Calculated properties

At the DLPNO-CCSD(T)/CBS//B3LYP-D4 plus ωB97M-V/SMD solvation level, the aqueous cleavage of the Ge-H bond of GeH3-H by water (helped by NH3) (3 further explicit waters, etchant at 1 mol/L, direct path with no adduct) (remark: this method missed its lab check; the change with temperature is unreliable; ωB97M-V's barriers for Ge and SiGe are far above those from measured etch rates) shows a decadic logarithm of the Eyring–Polanyi rate per bond in s⁻¹ at 80 °C with etchant at 1 mol dm⁻³ of -12.7.
According to r2SCAN+rVV10//rev-vdW-DF2, the reaction W(CH3)* → W* + CH3* on Si-terminated tetragonal WSi2(112) precovered with 4.8 CH per nm² (in-plane cell area 1.24 nm²) (remark: this method puts whole depositions too far uphill; the surface itself rearranges; the layer rearranges into a higher form than its reference, and a lower one may exist) has a ΔE<sub>r</sub> (each adsorbed species calculated separately) of -0.27 eV.
According to optB86b-vdW on r2SCAN geometries, Pt in solid solution in NiSi<sub>2</sub> in Fm-3m (element-rich limits at μ<sub>i</sub> = μ<sub>i</sub>(pure element) or where a vacancy formation energy reaches zero, other compounds neglected) (remark: the same calculation in r2SCAN missed its lab check; may not be converged with the cell's size; this route is in doubt) has an activation energy for Si-vacancy-mediated diffusion at equilibrium under Ni-rich conditions, referenced to the most stable site of 2.01 eV and a Si-rich equilibrium activation enthalpy of diffusion via V_Si, with its most stable site as the zero of energy of 2.50 eV.
At the harmonic transition-state theory on optB88-vdW//rev-vdW-DF2 level, the dissociation step *Mo(C<sub>6</sub>H<sub>6</sub>)<sub>2</sub> → *Mo(C<sub>6</sub>H<sub>6</sub>) + *C<sub>6</sub>H<sub>6</sub> on O/Mo(321) with 10.8 O atoms per nm² already on the surface (in-plane cell area 1.67 nm²) (remark: the same calculation in rev-vdW-DF2 missed its lab check on clean surfaces' barriers; includes a transfer of charge that depends on the cell, and is probably overstated; an adsorbed state may be short-lived; it may split as it lands; the barrier may be far too high, as the top wasn't joined to the reactant; no saddle, as the path falls straight to the products; may be too fast, as any rise to the separated fragments isn't counted) shows a log10 of the forward rate constant in s⁻¹ at 200 °C of -11.7, a log10 of the forward rate constant in s⁻¹ at 300 °C of -7.4 and a log10 of the forward rate constant in s⁻¹ at 400 °C of -4.4.
At the RPBE//r2SCAN+rVV10 level, the ligand transfer O* + CCl4 → O-CCl3* + Cl*, which hands Cl to a top Sc atom (originally bonded to 5 O) on bare (111) facet of bixbyite-structured Sc<sub>2</sub>O<sub>3</sub> (surface area of 1.67 nm² per cell) (remark: not checked against measurements) shows an adsorption energy E<sub>ads</sub> prior to reaction, with negative values for exothermic adsorption of 0.23 eV.
At the PBEsol level, the band of the O-C stretch of CH3 bonded to O (one mode per cell) at the reacting site after the step MeOH → OMe* + H* (MeOH dissociates at a bond to H) on Ru(0001), with a quarter layer of O in hcp hollows (2×2) (in-plane cell area of 1.0 nm²) (remark: such values missed their lab check in r2SCAN+rVV10; the product may have lower forms) shows a harm. freq. of 1008 1/cm.
At the r2SCAN+rVV10 on r2SCAN geometries level, an extra Mo atom in amorphous SiOₓ with x = 1.75 (charge +2, Fermi level at mid-gap, mean over cells' lowest sites) (remark: not checked against measurements; the glass is a bond-switching model) shows an E<sub>sol</sub> (ref. bulk Mo) of 6.46 eV and a solution energy relative to an isolated Mo atom of 0.48 eV.
At the r2SCAN level, the point defect Ru<sub>i</sub> in WO<sub>3</sub> in P2<sub>1</sub>/c shows a net atomic charge of Ru from Bader analysis, defect charge state +6 of 2.25 e, a net atomic charge of Ru from Bader analysis, defect charge state +5 of 2.12 e, a net atomic charge of Ru from Bader analysis, defect charge state +4 of 1.89 e, a net atomic charge of Ru from Bader analysis, defect charge state +3 of 1.61 e and a net atomic charge of Ru from Bader analysis, defect charge state +2 of 1.32 e.